DFT results

Formula & Space group & Case & Method & Result \\
\hline
BeHgS4Zn2 & I-42m & - & DFT (LDA) & volume per atom 18.5 Å³ per atom \\
ordered Sc0.5Al0.5N & R-3m & -0.8% strain applied along the [11-20] axis & PET-OMAD-S (machine-learned potential) & lattice thermal conductivity at 300 K, averaged over x, y and z 24.86 W/m-K; lattice thermal conductivity perpendicular to the c axis at 300 K 25.39 W/m-K; c-axis phonon thermal conductivity κ_ph at T = 300 K 23.80 W/m-K; isotropic average of the lattice thermal conductivity tensor at 300 K in the absence of isotopic disorder 24.86 W/m-K \\
FeIn & Cmmm & - & HISS & average DOS within approximately ±0.4 eV of the Fermi level 0.295 states/eV per atom; electron spin polarization in an energy window around E_F -27.30 %; max. atomic spin moment m_s 2.917 μ_B \\
Ag2GaY2 & Cmmm & - & DFT-r2SCAN & density 6.913 g cm⁻³; average nearest-neighbor distance ⟨d_NN⟩ 2.867 Å; unit cell dimension a 4.441 Å; b-axis length 14.33 Å; lattice parameter c 3.496 Å; average of the 9 shortest interatomic distances from the Ag site 2.987 Å \\
CdF6Tl2Zn & P4/mmm & biaxially strained by +1.2% in the (001) plane & DFT-r2SCAN & lowest zone-center optical phonon frequency (negative if imaginary) 21.84 cm⁻¹; ⟨ε_∞⟩ 3.123; directionally averaged long-wavelength refractive index 1.767; birefringence Δn (n_e − n_o) 0.009 \\
Si2VZr2 & P4/mbm & using the Nb2VSi2 cell parameters & DFT-PBEsol & intrinsic resistivity at 300 K 13.2 μΩ-cm \\
S2Se4Sn3 & P-3m1 & - & HSE06+D3(BJ) & computed lowest direct band-gap energy E_dir 1.784 eV \\
eta-Hf3N2 & R-3m & - & rVV10 & E_form -1.45 eV/atom \\